The Vac(O)–Al(Zr) center in monoclinic HfZrO4 (#7) (polar orthorhombic phase, Hf and Zr in alternate (001) planes, charge +2, spin 1/2, on the O site with 2 Hf and 2 Zr at a mean 2.19 Å, about C1 symmetry, nucleus: Hf with 7 O at 2.02 to 2.34 Å, 2.34 Å from the atom with the most spin) was studied in HSE06 (remark: the isotropic part lacks core polarization), where its ¹⁷⁷Hf HFC principal value Aii (lowest in magnitude) equals -7.25 MHz, its principal component of A(¹⁷⁷Hf) with the second-largest magnitude equals -7.76 MHz and its principal component of A(¹⁷⁷Hf) with the largest absolute value equals -8.17 MHz.
Within HSE06, a Ru(i) center in monoclinic HfO2 (#14) (charge +2, spin 1, about Ci symmetry, nucleus: Hf with 7 O at 2.05 to 2.24 Å and 1 Ru at 2.56 Å, 2.56 Å from the atom with the most spin, mean of 2 alike) (remark: hardly checked against measurements for such a metal; the ground state is unsure; the isotropic part lacks core polarization) is found to have a ¹⁷⁷Hf HFC principal value Aii (lowest in magnitude) of -2.51 MHz, a principal component of A(¹⁷⁷Hf) with the second-largest magnitude of -2.96 MHz and a principal component of A(¹⁷⁷Hf) with the largest absolute value of -3.39 MHz.
Within HSE06, N on O's site next to a vacancy of O in HfSiO4 (I41/amd) (charge 0, spin 1/2, about Cs symmetry, nucleus: Hf with 6 O at 2.05 to 2.26 Å and 1 N at 2.11 Å, 3.05 Å from the atom with the most spin) (remark: this charge is never the stable one; the isotropic part lacks core polarization) is found to have a ¹⁷⁷Hf HFC principal value Aii (lowest in magnitude) of -13.0 MHz, a principal component of A(¹⁷⁷Hf) with the second-largest magnitude of -17.0 MHz and a principal component of A(¹⁷⁷Hf) with the largest absolute value of -17.6 MHz.